Compound  Symmetry  Case  Method  Remark  Result
CsCl-type NiAl  -  substitutional hafnium impurity at the aluminum site, 12.5% Hf  GGA-PBEsol  -  N(E) within ~0.4 eV of EF 0.491 states/eV per atom
Mo1 S3 Se7 Ta4  R3m, rhombohedral  neutral vacant sulfur site (site 3 of 3), 45-atom cell  rev-vdW-DF2  -  N(E) within ~0.4 eV of EF 0.513 states/eV per atom
Cr1 Hf1 N3 Nb1  C2/m, monoclinic  -  r²SCAN  not the ground state  N(E) within ~0.4 eV of EF 0.374 states/eV per atom; degree of spin polarisation around EF 18.97 %; largest atomic spin magnetic moment 2.829 μB
Heusler TiCu2Al  -  substitutional nickel impurity at the copper site, 1 in 16  optB86b-vdW  -  N(E) within ~0.4 eV of EF 0.440 states/eV per atom
Hf1 O9 Ru2 Sr3  P-3m1, trigonal  -  r²SCAN  -  N(E) within ~0.4 eV of EF 0.149 states/eV per atom; degree of spin polarisation around EF -92.45 %; largest atomic spin magnetic moment 1.421 μB
Ti3AuC  Pm-3m  Si substituting for C, 1 in 8  r2SCAN+rVV10  -  N(E) within ~0.4 eV of EF 0.696 states/eV per atom
Ru1 Si1 Ta1  Pnma, orthorhombic  neutral ruthenium-on-tantalum antisite, 24-atom cell  optPBE-vdW  -  N(E) within ~0.4 eV of EF 0.563 states/eV per atom
Ge1 Sc4 Te3  Cmmm, orthorhombic  substitutional indium impurity at the germanium site, 1 in 4  DFT-LDA  -  N(E) within ~0.4 eV of EF 0.511 states/eV per atom
Fe1 Hf5 Sb2  C2/c, monoclinic  substitutional zinc impurity at the iron site, 1 in 4  GGA-PBEsol  -  N(E) within ~0.4 eV of EF 0.928 states/eV per atom
B1 Ir1 N1 Sr1  P4/nmm, tetragonal  substitutional oxygen impurity at the nitrogen site, 1 in 8  mBEEF  -  N(E) within ~0.4 eV of EF 0.344 states/eV per atom
L12 VIr3  -  substitutional copper impurity at the iridium site, 1 in 24  HSE  -  N(E) within ~0.4 eV of EF 0.410 states/eV per atom
Nb1 S3 Se1 W1  P3m1, trigonal  substitutional bismuth impurity at the sulfur site (site 2 of 6), 1 in 24  HSE06+D3(BJ)  doubtful: the cells may differ in a second way, such as a distortion that only some of them made, so their differences needn't come from the stated change  N(E) within ~0.4 eV of EF 0.325 states/eV per atom
Ag2 Al3 Sr1  P6/mmm, hexagonal  neutral vacant aluminum site, 36-atom cell  r²SCAN  -  N(E) within ~0.4 eV of EF 0.311 states/eV per atom
La4Zn3Ga  R-3m  -  GGA-PBEsol  -  N(E) within ~0.4 eV of EF 0.909 states/eV per atom; shear modulus (VRH average) 27.30 GPa; modulus of elasticity (Hill average) 70.06 GPa; elastic tensor component C11 98.60 GPa; elastic tensor component C12 35.38 GPa; elastic tensor component C13 27.72 GPa
Ge3 Nb5 Ti1  R3, rhombohedral  -  r²SCAN  -  N(E) within ~0.4 eV of EF 0.528 states/eV per atom
Ag1 La2 P4 Pd3  C222, orthorhombic  substitutional copper impurity at the palladium site (4-fold site), 1 in 9  r2SCAN+SOC  -  N(E) within ~0.4 eV of EF 0.309 states/eV per atom